Calculated properties

zinc-blende Ge₀.₅Si₀.₅, C_Si, ordered cell, neutral defect; r2SCAN + T-matrix (remark: not checked against measurements; the real, disordered material conducts heat much less well); lowest resonance frequency in phonon scattering from the phase shifts, including broad resonances: 4.8 THz
amorphous HfO₂ film on amorphous In₂O₃, In atom (bonded to 5 O at 2.13 to 2.23 Å; 4.7 Å from the defect's centre; 6.1 Å into the amorphous In2O3 from the other interface) at N on O's site with added H (charge +6; 4.6 Å into the amorphous In2O3 from the interface) in a stack; HSE06 ΔSCF (remark: atoms' shifts narrowly missed their lab check; one small model of the interface; includes a wider rearrangement of the stack; an unsure alignment; atoms move off their sites); In 3d binding energy shift relative to the average inside the defect-free amorphous In₂O₃: 0.88 eV
one Cl atom replacing one O atom in a-InGaZnO₄, O site, original bond lengths 1.82 Å (Ga), 2.01 Å (Zn), 2.11 Å (In); DFT (r2SCAN) (remark: a learned potential made the glass; not checked against measurements; one site in one model); Fermi level, counted upwards from the conduction band minimum, at which the ion takes two electrons and parts into a neutral O vacancy and a distant ion (charge +1): 0.58 eV
reaction of SnCl₂I₂ with HI to form SnClI₃ and HCl in the gas phase; ωB97X-D3(BJ); R_Sn–Cl (reacting bond in reactant 1): 2.29 Å; MBO of the reacting Sn–Cl bond in reactant 1: 1.02; first reactant's Hirshfeld charge on tin: 0.42 e; d(H–I) of the reacting bond in the second reactant: 1.61 Å; Mayer bond order of the second reactant's reacting hydrogen–iodine bond: 0.99
monoclinic zirconium(IV) oxide, Cl_O–La_Zr center, charge +1, spin 1/2, on the O site with 3 Zr at a mean 2.09 Å, about C1 symmetry, nucleus: Zr with 6 O at 2.03 to 2.32 Å and 1 Cl at 2.49 Å, 2.32 Å from the atom with the most spin; hybrid DFT (HSE06) (remark: this charge is never the stable one; the isotropic part is numerically unsure by about 3 MHz; the isotropic part lacks core polarization); A(⁹¹Zr) principal value (smallest in magnitude): 6.98 MHz; zirconium-91 principal hyperfine coupling (intermediate in magnitude): 7.77 MHz; ⁹¹Zr principal hyperfine coupling constant of largest magnitude: 8.25 MHz
amorphous In-Ga mixed oxide with a molar In-to-Ga ratio of 3:1, O atom (bonded to 2 In and 1 Ga; 3.16 Å from the defect) at an O vacancy holding two H (charge +2; as one H on metal and a hydroxyl; the missing O was bonded to 2 In and 2 Ga; nearest metals Ga at 1.8 Å, In at 2.4 Å, Ga at 2.4 Å, In at 2.4 Å and Ga at 3.4 Å); LAK on r2SCAN geometries (remark: such values missed their lab check; a learned potential made the glass); C_Q(¹⁷O): 6.11 MHz
amorphous In-Ga mixed oxide with a molar In-to-Ga ratio of 1:5, Ga atom (bonded to 4 O; to 5 O without the defect; 1.87 Å from the defect) at an O vacancy (charge +2; the missing O was bonded to 3 Ga; nearest metals Ga at 1.9 Å, Ga at 2.2 Å, Ga at 2.8 Å, Ga at 3.0 Å and Ga at 3.3 Å); DFT (r2SCAN) (remark: such values missed their lab check; a learned potential made the glass; includes a lasting rearrangement of the glass); ⁷¹Ga quadrupole coupling C_Q (eQV_zz/h): -26.6 MHz; EFG asymmetry parameter η: 0.58
unsupported (101) nanosheet comprising 8 cationic layers of orthorhombic Pca21-Hf₀.₅Zr₀.₅O₂, polar axis: c, ordering: alternate Hf and Zr planes, cell area: 37 Å², adsorbed per face: 3 H₂O/cell, positive-to-negative face transfer: 1 H⁺/cell; one-shot HSE06 on r2SCAN+rVV10 orbitals and geometries (remark: not checked against measurements; sensitive to the arrangement of H; the k-mesh can miss a band edge); electron affinity χ of the negatively poled surface: 0.86 eV
the gas-phase dissociative ionization e⁻ + TiF4(AsH3) → TiF4⁺ + AsH3 + 2 e⁻; CCSD(T)//ωB97X-D3(BJ) (remark: not checked against measurements; some of this molecule's thresholds have a large triples correction); 0 K thermochemical limit for the reaction: 14.60 eV
hexagonal lanthanum sesquioxide in No. 164, Ge_La–Ge_La center, charge -2, on the O site with 4 La at 2.37 to 2.45 Å, atom: O with 1 Ge at 1.83 Å and 2 La at 2.35 to 2.46 Å, part of the defect; PBEsol ΔSCF on r2SCAN geometries (remark: such values missed their lab check); ΔEB(O 1s) relative to the perfect-crystal O site average: 0.07 eV
individual Ag adatom at the Zn(0001) B-step with triangular microfacets; transition-state theory on r2SCAN+rVV10 (remark: this method missed its lab check on barriers; the prefactor is assumed, and may be tenfold off; only a scale, as the barrier is under 3 kT); Γex per path for step descent at 25 °C: 7.5e+11 s⁻¹; Γex per path for step descent at 100 °C: 8.4e+11 s⁻¹; Γex per path for step descent at 250 °C: 9.4e+11 s⁻¹; Γex per path for step descent at 400 °C: 1e+12 s⁻¹
C₂H₆(ads) on RuAl(110) with Al/Ru termination; rev-vdW-DF2; longest intra-adsorbate C-H bond length: 1.12 Å; adsorbate C–C bond length: 1.52 Å
Mo Σ5 (001) twist GB (bcc) with Ga, one solute per 0.99 nm² of boundary area; DFT-PBEsol (remark: only its sign in r2SCAN was checked against measurements); Rice-Wang change in work of separation per solute atom, solute left in its as-cleaved position (negative if embrittling): -1.04 eV
amorphous Ga-Zn oxide (Ga:Zn = 5:1), O atom (bonded to 4 Ga; 3.10 Å from the defect) at interstitial H (charge -1; as H on metal; nearest metals Ga at 1.6 Å, Ga at 1.7 Å, Ga at 2.8 Å, Ga at 3.0 Å and Ga at 3.1 Å); DFT (r2SCAN) (remark: such values missed their lab check; a learned potential made the glass; usually not the lowest form at this charge); C_Q(¹⁷O): -1.42 MHz; EFG asymmetry parameter η: 0.44
sodium- and indium-codoped wurtzite ZnO, with 25% and 25% of cation sites occupied, respectively, 0 GPa, Zn₂₄Na₁₂In₁₂O₄₈ quasirandom supercell, single configuration; DFT (r2SCAN) (remark: not checked against measurements); a-axis lattice parameter: 3.440 Å; cell length c: 5.184 Å
gaseous BCl(NH3), name: amminechloroboron; binary-encounter-Bethe (BEB) theory on G0W0 levels//ωB97X-D3(BJ) (remark: not checked against measurements); Maxwellian-averaged ionization rate coefficient at an electron temperature of 2 eV: 9.3e-16 m³/s; Maxwellian-averaged ionization rate coefficient at an electron temperature of 3 eV: 4.6e-15 m³/s; Maxwellian-averaged ionization rate coefficient at an electron temperature of 5 eV: 2.1e-14 m³/s; Maxwellian-averaged ionization rate coefficient at an electron temperature of 10 eV: 8.2e-14 m³/s